At the PBE level, AlTiC2 (R-3m) shows a volume of 10.0 Å³ per atom.
At the PET-OMAD-S (machine-learned potential) level, HfMoC (P3m1) shows a volume of 13.8 Å³ per atom.